Calculated properties

Within r2SCAN+U, Ag₂NiMnO₄ (#10) is found to have a magnetic moment per atom of 0.0 μB/atom.
NaCaTiTaO₆ (#7) was studied in r²SCAN, where its magnetic moment per atom equals 0.0 μB/atom.
Within r²SCAN, LaTiNbO₆ (#149) is found to have a magnetic moment per atom of 0.0 μB/atom.
Al₈SiO₁₄ (#26) was studied in r2SCAN+rVV10, where its magnetic moment per atom equals 0.0 μB/atom.
Within r²SCAN, Er₅Pt₂Tl₄ (#55) (remark: 4f moments left out) is found to have a magnetic moment per atom of 0.0 μB/atom.
arsenopyrite-type rhodium diphosphide (#14) was studied in HSE06, where its magnetic moment per atom equals 0.0 μB/atom.
ordered In₀.₅Ga₀.₅Bi (#122) was studied in r2SCAN+rVV10, where its magnetic moment per atom equals 0.0 μB/atom.
FeTe6O13 (R-3) was studied in r2SCAN+U, where its magnetic moment per atom equals 0.0 μB/atom.
Within r²SCAN, ZnAlBS₄ (#82) is found to have a magnetic moment per atom of 0.0 μB/atom.
Within HSE06, ScTe₅ (#2) is found to have a magnetic moment per atom of 0.0 μB/atom.
Within r²SCAN, Sr₂Sc₂Ge₂O (#139) is found to have a magnetic moment per atom of 0.0 μB/atom.
Within r²SCAN, Cr4GeSe8 (F-43m) (remark: the magnetic order is undecided) is found to have a magnetic moment per atom of 0.0 μB/atom.
Within r²SCAN, BaPt₂Al (#59) is found to have a magnetic moment per atom of 0.0 μB/atom.
Within r²SCAN, zircon-type tantalum borate is found to have a magnetic moment per atom of 0.0 μB/atom.
Ba3Ga3NbSi2O14 (P321) was studied in HSE06, where its magnetic moment per atom equals 0.0 μB/atom.
Within r²SCAN, Ti₃C₂As (#194) is found to have a magnetic moment per atom of 0.0 μB/atom.
Within r²SCAN, manganese metagermanate ilmenite is found to have a magnetic moment per atom of 0.0 μB/atom.
Within HSE06+D3, Zn3BeS4 (R3m) is found to have a magnetic moment per atom of 0.0 μB/atom.
ordered Hf₀.₇₅Zr₀.₂₅ (#194) was studied in r²SCAN, where its magnetic moment per atom equals 0.0 μB/atom.
Within r2SCAN+rVV10, chalcopyrite silver gallium telluride is found to have a magnetic moment per atom of 0.0 μB/atom.
Ti₂GeN (#194) was studied in r²SCAN, where its magnetic moment per atom equals 0.0 μB/atom.
Within r2SCANh, Ag2HgGeSe4 (I-4) is found to have a magnetic moment per atom of 0.0 μB/atom.
Cd2SbTe (P-6m2) was studied in r2SCAN+rVV10, where its magnetic moment per atom equals 0.0 μB/atom.
AuCu3-type ThSn₃ (#221) was studied in r2SCAN+rVV10, where its magnetic moment per atom equals 0.0 μB/atom.
Th₂Ir₆B (#225) was studied in r²SCAN, where its magnetic moment per atom equals 0.0 μB/atom.
quaternary Heusler VFeCoAl was studied in r²SCAN, where its magnetic moment per atom equals 0.0 μB/atom.
CuZn₂GaTe₄ (#121) was studied in r2SCAN+rVV10, where its magnetic moment per atom equals 0.0 μB/atom.
sodium gallate (#33) was studied in HSE06, where its magnetic moment per atom equals 0.0 μB/atom.
Within r²SCAN, Sc₇Cl₁₂ (#148) is found to have a magnetic moment per atom of 0.0 μB/atom.
Within r²SCAN, Cd2ZnTe3 (Cc) is found to have a magnetic moment per atom of 0.0 μB/atom.
NaCd₂InS₄ (#31) was studied in HSE06, where its magnetic moment per atom equals 0.0 μB/atom.
copper selenate (#62) was studied in r²SCAN, where its magnetic moment per atom equals 0.0 μB/atom.